GGA-PBE predicts that KSn4P3O12 (R3c) has a formation enthalpy of -1.96 eV/atom. r²SCAN gives the (0001) surface of HfNi3 (P63/mmc) (8.6 Å film) (remark: doubtful) a density of states within about 0.2 eV of the Fermi energy of 0.609 states/eV per atom. GGA-PBE gives an YSc2N3(10-10) slab (P-3m1) (11.3 Å film) (remark: doubtful: it includes the strain energy of another functional's geometry) a surface formation energy of 2.99 J/m^2. r²SCAN gives Ta substituting for Ti in C54 TiGe2 (Fddd) (12.5% Ta) a density of states within about 0.4 eV of the Fermi energy of 0.326 states/eV per atom. DFT-LDA predicts that Hg3Mg3SeS5 (P31m) (remark: doubtful: it includes the strain energy of another functional's geometry) has a formation enthalpy of -0.82 eV/atom. GGA-PBE gives a Sc3CoC4(010) slab (Immm) (4.3 Å film) (remark: doubtful: it includes the strain energy of another functional's geometry) a surface formation energy of 2.06 J/m^2. mBJ predicts that ordered Sn0.25Si0.5Ge0.25O2 (P-1) has a hole effective mass mh* harmonically averaged over directions of 1.628 m₀. WC predicts that Cs2CaHgF6 (Fm-3m) has a me* of 0.65 m₀. GGA-PBE gives a neutral vacant gallium site (site 3 of 3) in ordered In0.5Ga1.5O3 (Cm) (30-atom cell) a mean outward relaxation of the nearest neighbours around the defect of 0.130 Å and a largest displacement magnitude among host-lattice atoms of 0.223 Å. rVV10 predicts that substitutional antimony on the germanium site in GeBi2Te4 (R3m) (1 in 4) has a substitutional energy of 0.30 eV. PW91 gives BaCaSn2O6 (Fm-3m) (remark: doubtful: the cell and its end members may not have kept one structure) a formation energy referenced to the Pm-3m phases of BaSnO3 and CaSnO3 of 10.39 meV/atom. When CaO (Fm-3m) is measured, the mean surface energy is 1.3 J/m². GGA-PBE predicts that a B1 CaO(110) slab (6.8 Å film) has a surface formation energy of 1.40 J/m^2.